DFT results

VZnGa2 [I-4m2]
functional: PET-OMat-S (machine-learned potential)
shear modulus (Hill average): 67.53 GPa
Young's modulus (Hill average): 166.8 GPa
elastic constant C11: 178.6 GPa
elastic constant C12: 114.8 GPa
elastic constant C13: 47.48 GPa
elastic constant C33: 177.9 GPa